{"formula": "Mg2Zn2Si3As6S", "sg": "P1", "xc": "r2SCANh, of the electrons alone, at long wavelengths", "birefringence": 0.058, "refractive index": 2.869}
{"formula": "yttrium titanium tantalate", "sg": "P2/m", "xc": "r2SCANh, of the electrons alone, at long wavelengths", "birefringence": 0.248, "refractive index": 2.088}
{"formula": "barium carbonate", "sg": "Pmmn", "xc": "HSE06, of the electrons alone, at long wavelengths", "birefringence": 0.166, "refractive index": 1.712, "experiment": "BaCO3 (witherite, Pnma): size of the birefringence 0.148 (at 589 nm, gamma minus alpha), refractive index 1.6 (powder, pigment, direction-averaged)"}
{"formula": "MgSb2S4", "sg": "R-3m", "xc": "r2SCAN, of the electrons alone, at long wavelengths", "birefringence": 0.712, "refractive index": 3.221}